{"compound": "4H-SiC", "space_group": "#186", "system": "vanadium at the C position, 4H phase, k site of the C sublattice, charge state 0, spin moment 3 μB, V relaxed off-center as in a vacancy–interstitial complex", "method": "HSE06 (partly with r2SCAN force constants) + T-matrix", "remark": "not checked against measurements; leaves out scattering by the defect's spin or reorientation; from a small supercell, whose images affect the defect strongly", "resonance frequency for phonon scattering [THz]": 5.7}